| formula | system | theory | remark | barrier height from the adsorbed reactant to the transition state [eV] |
|---|---|---|---|---|
| H–H bond cleavage (H2* → 2 H*) on Ru(0001) at a Cp precoverage of 2.5 per nm² | slab cell with a surface area of 1.59 nm² | RPBE//rev-vdW-DF2 | an adsorbed state may be short-lived; the top lies below the separated reactants or products | -0.03 |
| CC(O)CO* dissociation to CC(C)O* + O* at the (111) surface of molybdenum | - | r2SCAN+rVV10//rev-vdW-DF2 | the same calculation in rev-vdW-DF2 missed its lab check | 0.91 |